Calculated properties

- O$_{5}$SiSr$_{3}$ (space group I4/mcm): hybrid DFT (HSE06) theoretical E$_{g}$ 5.56 eV
- Cs3PrTm2Se6 (space group C2/m): hybrid DFT (HSE06) (remark: 4f levels left out) theoretical E$_{g}$ 2.57 eV
- Fe$_{3}$Mo (space group Pm$\bar{3}$n): DFT (r2SCAN) theoretical E$_{g}$ 0.00 eV
- FeNiSn$_{2}$Ta$_{2}$ (space group I$\bar{4}$2d): hybrid DFT (HSE06) theoretical E$_{g}$ 0.79 eV
- Co$_{2}$Nb$_{2}$O$_{7}$ (space group C2/m): hybrid DFT (HSE06) theoretical E$_{g}$ 3.77 eV
- C$_{18}$H$_{12}$Br$_{5}$Fe$_{2}$N$_{6}$S$_{6}$ (space group R3): r²SCAN+rVV10 theoretical E$_{g}$ 0.78 eV
- Ce$_{2}$CsSe$_{6}$ (space group Immm): hybrid DFT (HSE06) theoretical E$_{g}$ 0.00 eV
- Cu$_{4}$MgP$_{2}$ (space group R$\bar{3}$m): DFT (r2SCAN) theoretical E$_{g}$ 0.00 eV
- CrMgMnS$_{4}$ (space group C2/c): DFT (r2SCAN) theoretical E$_{g}$ 0.11 eV
- Cl$_{4}$CsKRb$_{2}$ (space group P2/m): hybrid DFT (HSE06) theoretical E$_{g}$ 6.25 eV
- 2H-CaGe$_{2}$: DFT (r2SCAN) theoretical E$_{g}$ 0.00 eV
- BiCsF$_{6}$Tl$_{2}$ (space group P2$_{1}$/c): DFT (r2SCAN) theoretical E$_{g}$ 4.34 eV
- double perovskite Ba$_{2}$O$_{6}$SbY: GW (G₀W₀@r²SCAN) theoretical E$_{g}$ 6.34 eV
- Ga$_{2}$MoO$_{6}$Sc (space group C2/c): hybrid DFT (HSE06) theoretical E$_{g}$ 2.76 eV
- Cs2RuCl2F4 (space group Fmmm): hybrid DFT (HSE06) theoretical E$_{g}$ 2.25 eV
- GeLa$_{2}$Ni$_{2}$P (space group P$\bar{6}$m2): DFT (r2SCAN) theoretical E$_{g}$ 0.00 eV
- C$_{6}$H$_{16}$N$_{2}$O$_{6}$ (space group P2$_{1}$): hybrid DFT (HSE06) theoretical E$_{g}$ 5.48 eV
- K$_{3}$N$_{6}$NpTh$_{2}$ (space group C2/m): hybrid DFT (HSE06) theoretical E$_{g}$ 2.12 eV
- As$_{4}$Fe$_{4}$Hf$_{3}$ (space group Pm): hybrid DFT (HSE06) theoretical E$_{g}$ 0.00 eV
- ClMoO$_{4}$Pr (space group P2$_{1}$/c): hybrid DFT (HSE06) (remark: 4f levels left out) theoretical E$_{g}$ 4.04 eV
- Rb5PtAs2 (space group P63/mmc): hybrid DFT (HSE06) theoretical E$_{g}$ 0.00 eV
- Al$_{3}$LaZn (space group I4mm): DFT (r2SCAN) theoretical E$_{g}$ 0.00 eV
- Pd$_{14}$PtTe (space group Amm2): DFT (r2SCAN) theoretical E$_{g}$ 0.00 eV
- CsP$_{3}$Rb (space group Fmmm): hybrid DFT (HSE06) theoretical E$_{g}$ 1.33 eV